Calculated properties

Within GGA-PBEsol, HfZn2Al (P4/mmm) (on the lattice of HfZn2Ga) is found to have a bulk modulus K of 120 GPa. SnSiO4 (P2) (-0.8% biaxial strain in the (100) plane) was studied in PBE+D3(BJ), where its strain energy equals 0.350 meV per atom and its average in-plane stress (tensile positive) equals -0.529 GPa. Within r2SCAN0, cubic perovskite SrHfO3 is found to have a theoretical energy gap of 6.4 eV. Experiment gives it a band gap of 6.1 eV (cubic perovskite). Ge5Si3 (Cm, #8) (+4.5% uniaxial strain along [100]) was studied in HSE06@PBE, where its theoretical energy gap equals 0.6 eV.